DFT results

lithium platinum germanide (Li₂PtGe) in F4̄3m was studied in r²SCAN, from the optical spectrum, where its plasma frequency of the conduction electrons equals 7.49 eV.
Within DFT-r2SCAN, gold aluminum telluride (AuAlTe₂) in I4̄2d is found to have a density ρ of 6.63 g/cm3, an energy above the lowest-energy combination of other phases of 43 meV atom⁻¹ and a cohesive energy of the solid of 3.23 eV per atom.
Within DFT-PBEsol, BaRh2Ge2 in I4/mmm is found to have a resistivity ρ at 300 K of 19.7 μΩ-cm.
Within DFT-r2SCAN, titanium technetium antimonide (TiTcSb) in I4/mmm is found to have a V/N of 18.8 Å³/atom.
Within DFT-r2SCAN, barium chromium sulfide (BaCrS₃) in P6₃/mmc is found to have a density ρ of 4.29 g/cm3, an energy above the lowest-energy combination of other phases of 93 meV atom⁻¹, a cohesive energy of the solid of 4.32 eV per atom and a Fermi-level density of states of 0.83 per eV per atom.
Within DFT-r2SCAN, strontium gallium oxide (SrGa₄O₇) in C2/c is found to have a density ρ of 4.65 g/cm3, an energy above the lowest-energy combination of other phases of 4 meV atom⁻¹ and a cohesive energy of the solid of 5.06 eV per atom.
Within r²SCAN+D4, LuOCl in R3̄m is found to have a density ρ of 6.83 g/cm3 and an energy above the lowest-energy combination of other phases of -98 meV atom⁻¹.
Ba₂ThPoO₆ in P2₁/c was studied in DFT-r2SCAN, where its formation energy equals -2.79 eV per atom.